crystal  theory  slope of E<sub>g</sub> versus pressure [meV/GPa]  theoretical volume deformation potential of the band gap a<sub>V</sub> [eV]  theoretical hydrostatic deformation potential of the lowest direct gap (dE/d ln V) [eV]  modulus of hydrostatic compression [GPa]
δ-yttrium sulfide  r2SCAN  -35.4  2.51  2.51  70.8